Task: estimate the r²SCAN result for Hf2Pb in P63/mmc.
Answer: crystallographic density D_x 14.08 g/cm3, formation energy with respect to competing phases 76 meV per atom, E_coh 5.23 eV/atom and density of states at the Fermi energy 0.39 per eV per atom

Task: estimate the r2SCAN+rVV10 result for the (010) surface of orthorhombic Y₅Sb₄Se in Immm.
Answer: work function Φ 3.59 eV

Q: What does HSE give for RbLiMoO4 in Cc?
A: The theoretical smallest direct band-gap energy E_g,dir is 6.17 eV and the theoretical electronic band gap E_g with SOC included is 6.15 eV.

Q: What does r²SCAN give for rhombohedral LuCuO₂ in R3̄m?
A: The E_form is -2.26 eV/atom.

Task: estimate the r2SCAN+rVV10 result for the (011̄2) surface of rhombohedral ScAlCO in R3̄m.
Answer: IP 3.63 eV

Q: What does r²SCAN give for monoclinic Ta₂NbC₂ in C2/c?
A: The E_form is -0.65 eV/atom.

Task: estimate the r²SCAN result for ScTi4N5 in Immm.
Answer: E_form -1.98 eV/atom

Q: What does r²SCAN give for Mg6Rh in Cmcm?
A: The K_0 is 53 GPa.

Task: estimate the r2SCAN+rVV10 result for the (100) surface of orthorhombic LiCdBi in Pnma.
Answer: E_surf 0.33 J/m²

Task: estimate the HSE result for orthorhombic Sr₂Si₅N₈ in Pmn2₁.
Answer: theoretical smallest direct band-gap energy E_g,dir 4.52 eV and theoretical electronic band gap E_g with SOC included 4.47 eV
When Sr2Si5N8 (Pmn21) is measured, the optical gap is 4.4 eV (approximate, reflection spectrum).

Task: estimate the r²SCAN result for a neutral O vacancy defect in trigonal SrZrTeO₆ in P312 (O-rich limit).
Answer: defect formation enthalpy ΔH_f 3.33 eV

Q: What does r²SCAN give for the (113) surface of tetragonal Mn₂Fe₅Al in P4/mmm?
A: The E_surf is 2.36 J/m².

Task: estimate the r²SCAN result for the (110) surface of orthorhombic perovskite PbZrO₃ in Pbam.
Answer: E_surf 0.99 J/m²

Task: estimate the derived from HSE06, and from the study of doping limits (r2SCAN+rVV10, against HSE06's band edges) result for monoclinic Cu₂CdSiTeSe₃ in Cm.
Answer: width of the Fermi-level window between the doping limits 0.71 eV

Q: What does r2SCANh give for PbTi15O32 in P-4m2?
A: The total magnetic moment per atom is 0.00 μ_B/atom.

Task: estimate the HSE result for olivine-type Cd₂GeO₄.
Answer: smallest HSE06 direct gap between the first and second conduction bands near the band edge (up to 5 eV) 1.80 eV

Q: What does r²SCAN give for rhombohedral MnCo in R3̄m (NSP calculation)?
A: The E_form is 0.49 eV/atom.

Q: What does r2SCAN+rVV10 give for tetragonal Ag₂ZnGeTe₄ in I4̄?
A: The E_surf of the energetically most favourable (001) termination is 0.436 J/m².

Q: What does r²SCAN give for triclinic CuNb₈Mo₃O₃₀(O₂) in P1?
A: The E_form is -2.35 eV/atom.

Q: What does HSE06+D3 give for monoclinic SrPb₇Ti₁₂O₃₂ in Cm?
A: The theoretical electronic band gap E_g with SOC included is 2.83 eV, the crystallographic density D_x is 6.31 g/cm3 and the formation energy with respect to competing phases is 43 meV per atom.

Task: estimate the r2SCAN+rVV10 result for triclinic Dy₂Te₅O₁₃ in P1̄ (remark: 4f moments left out).
Answer: total magnetic moment per atom 0.00 μ_B/atom

Q: What does r²SCAN give for monoclinic TiMo₃As₄ in Pm?
A: The atomic volume is 16.5 Å3/atom.

Task: estimate the r²SCAN result for orthorhombic V₅Au in Cmmm.
Answer: K_0 150 GPa

Task: estimate the r²SCAN result for orthorhombic Os₅Pt in Cmmm.
Answer: modulus of rigidity (G) 242 GPa and E-modulus 603 GPa

Q: What does r2SCANh give for rhombohedral Sn₂Te₃ in R3̄m?
A: The total magnetic moment per atom is 0.00 μ_B/atom.

Task: estimate the the study of a defect in HSE06 (with r2SCAN's lattice and size correction) result for In on Ca's site in CaTiGeO5 in C2/c.
Answer: donor level below the CBM (HSE06) 0.74 eV, HSE06 defect acceptor level above the VBM 3.78 eV and HSE06 energy separation between the deepest defect level and the nearest band edge 0.74 eV

Q: What does r²SCAN give for B2 FeCo in Pm-3m?
A: The modulus of rigidity (G) is 118 GPa and the E-modulus is 297 GPa.

Task: estimate the r²SCAN result for anti-Ruddlesden-Popper Sr₄P₂O.
Answer: crystallographic density D_x 3.85 g/cm3, formation energy with respect to competing phases -30 meV per atom and E_coh 4.18 eV/atom

Q: What does r2SCAN+rVV10 give for monoclinic PrTaO₄ in P2₁/c?
A: The E_form is -3.51 eV/atom.

Q: What does r2SCAN+rVV10 give for the (100) surface of tetragonal PrVO₄ in I4₁/amd?
A: The E_surf is 0.72 J/m².

Q: What does the study of doping limits (r2SCAN, against HSE06's band edges) give for monoclinic Li₂C₂O₄ in P2₁/c?
A: The depth of the n-type pinning level below the bottom of the conduction band is 1.39 eV and the Fermi-level limit for hole doping, measured upward from the top of the valence band is 1.86 eV.

Q: What does r²SCAN give for Ca9Sn3O2 in P-3m1?
A: The E_form is -1.44 eV/atom.